Computed values

At the RPBE level, germanium telluride [R3m] (polar rhombohedral structure, in shear on (11-20) along [-1101], other stresses relaxed) (remark: the same calculation in r2SCAN missed its lab check; the structure may change to another form before the highest stress) shows a theoretical strength in shear τth (first local maximum of the Cauchy stress) of 1.51 GPa. At the RPBE level, an ordered alloy formed by replacing 1 out of every 16 Si atoms with N in silicon [Fd-3m] (neutral Si15N cell of symmetry R3m, in shear on (111) along [11-2], other stresses relaxed) (remark: not checked against measurements; the structure may change to another form before the highest stress; the cell distorts with no load, and only one orientation of that was followed; earlier instabilities weren't tested; the guest probably rearranges at a first, lower peak) shows an ideal shear strength (a later, higher peak of the true stress) of 4.85 GPa. At the HSE06 on r²SCAN geometries level, silicon nitride [P31c] (α-Si3N4-type structure, in shear on (11-20) along [0001], other stresses relaxed) (remark: the same calculation in r2SCAN missed its lab check; the indices depend on the axes' setting, which may be turned 180° about c from the usual one) shows a τ_ideal (est. at r2SCAN γ_peak) of 32.1 GPa. At the RPBE level, Ti2AlN [P6_3/mmc] (MAX-phase structure, in shear on (0001) along [1-100], other stresses relaxed) (remark: the same calculation in r2SCAN missed its lab check) shows a theoretical strength in shear τth (first local maximum of the Cauchy stress) of 11.0 GPa.